DFT results

compound  space group  system  theory  remark  result
ordered Hf0.5Zr0.5STe  Cm  2D sheet, layer count 1  HSE06+D3(BJ)  -  theoretical smallest valence-to-conduction band gap at the same k-point 0.768 eV
CaTaPd6  P4/mmm  neutral Ta monovacancy (V_Ta), 32-site supercell, all Δμ = 0 relative to the elemental phases  r2SCAN meta-GGA  doubtful  defect formation enthalpy ΔHf 3.62 eV
Rb3TeF  Pm-3m  -  r2SCAN meta-GGA  -  polycrystalline longitudinal elastic wave velocity vl 3.093 km s⁻¹; speed of sound (shear waves, polycrystal) 1.809 km s⁻¹; elastic-constant Debye temperature TD 184.8 K
LaYAl2  P4/mmm  (110) surface, 20.6 Å film  HSE06 hybrid DFT  -  density of states N(E) averaged over approximately EF ± 0.2 eV 0.366 states/eV per atom
LaAg2AlIn  P4/mmm  -  r2SCAN meta-GGA  -  density of states N(E) averaged over approximately EF ± 0.4 eV 0.582 states/eV per atom
Nb3WS8  R-3m  -  GFN1-xTB (tight binding)  -  density of states N(E) averaged over approximately EF ± 0.4 eV 0.871 states/eV per atom
Pt4InP  P4/mmm  neutral In monovacancy (V_In), supercell size: 24 atoms  DFT-LDA  -  density of states N(E) averaged over approximately EF ± 0.4 eV 0.378 states/eV per atom
Y3Ge2Si2  C2/m  (001) surface, 6.7 Å film  HSEsol  -  density of states N(E) averaged over approximately EF ± 0.2 eV 0.460 states/eV per atom
Ba3Os2RuRh3P6  F222  -  r2SCAN meta-GGA  -  formation energy -1.05 eV per atom
In6N3PAs2  Cm  -  HSE03  doubtful  theoretical gap between the highest occupied and lowest unoccupied levels 0.127 eV
ZnC  P-3m1  Si substituting for C, 1 in 18  optPBE-vdW  -  density of states N(E) averaged over approximately EF ± 0.4 eV 0.165 states/eV per atom
CaTi2O4-type magnesium aluminium oxide  -  As replacing Mg (As_Mg), 1 out of 6  mBEEF  -  net μ_spin per cell 0.998 μB; maximum local spin moment 0.479 μB
HfTeSe4  -  S replacing Se (S_Se) (next to 2 Hf and 1 Te) in a sheet, 1 out of 24  GGA-PBEsol  -  substitution energy E_sub -0.29 eV
Sc4PtIn3  P4/mmm  -  r2SCAN meta-GGA  -  lattice constant a 3.254 Å; c 16.03 Å
LaScRhSi2  I-4m2  (100) surface, 4.2 Å film  HISS  doubtful  density of states N(E) averaged over approximately EF ± 0.2 eV 0.497 states/eV per atom
K2NiF4-type potassium tetrafluorocobaltate(II)  -  (001) surface, film thickness 13.0 Å  DFT-LDA  -  total magnetic moment per atom 0.43 μ_B/atom
Al2SbP  I-42d  -  DFT-LDA  doubtful: it includes the strain energy of another functional's geometry  excess enthalpy over a mechanical mixture of P42/mnm AlP and P42/mnm AlSb 63.77 meV atom⁻¹
GaB4P4Sb  Imm2  neutral B monovacancy (V_B) (site 2 of 4), 50-site supercell, all Δμ = 0 relative to the elemental phases  r2SCAN meta-GGA  -  defect formation enthalpy ΔHf 0.92 eV
Sc3ZrPd2  P4/mmm  (101) surface, 12.6 Å film  r2SCAN meta-GGA  -  specific surface energy 1.63 J/m²
HfNi2Si2  I4/mmm  Bi replacing Ni (Bi_Ni), 1 out of 10  r2SCAN meta-GGA  -  lattice constant a 3.772 Å; c 9.894 Å; mean distance between the dopant and its 4 nearest neighbours 2.600 Å; change in cell volume per atom 5.516 %
LaIr2B2N  I4/mmm  P replacing N (P_N), 1 out of 5  DFT-LDA  -  density of states N(E) averaged over approximately EF ± 0.4 eV 0.169 states/eV per atom
ordered Ga2S2Te0.5Se0.5  Imm2  -  r2SCAN meta-GGA  -  volume 25.5 A^3/atom
KNaGe2As2  P3m1  (11-20) surface, 5.7 Å film  HSE06 hybrid DFT  -  ionisation energy 3.65 eV
ordered In0.2Al0.8P0.2As0.8  Cm  (010) surface, film thickness 8.1 Å  optB86b-vdW  -  ionisation energy 5.49 eV